Calculated properties

* hexagonal ZrAuZn in P6̄2m, #189: r2SCAN Zr 4d PDOS at E_F (states/eV/Zr atom) 0.71, Au 5d PDOS at E_F (states/eV/Au atom) 0.070, Zn 3d PDOS at E_F (states/eV/Zn atom) 0.006